Calculated properties

formula; symmetry; theory; mean distance d_avg of the 3 nearest atoms from the Cl site [Å]
AgCl4Sc; #10; PBE+D3(BJ); 2.633